Task: estimate the AM05 result for Hg2PbSiP4 [I-4, tetragonal] (remark: doubtful: it includes the strain energy of another functional's geometry).
Answer: E_form 0.05 eV/atom

Task: estimate the PBEsol result for delafossite AgInO2 [R-3m, rhombohedral] ([11-20]–[0001] shear strain: +2.4%) (remark: doubtful: the gap is so narrow that the bands may be inverted).
Answer: average electron effective mass 0.30 m0

Task: estimate the PBEsol result for InAl3SbAs3 [Pmm2, orthorhombic].
Answer: wavenumber of the lowest-lying optical phonon at the Brillouin zone centre (negative if imaginary) 55.01 cm-1

Task: estimate the r2SCAN+SOC result for SiAs [Pnnm] (at 8 GPa).
Answer: density of states within about 0.2 eV of the Fermi energy 0.156 states/eV per atom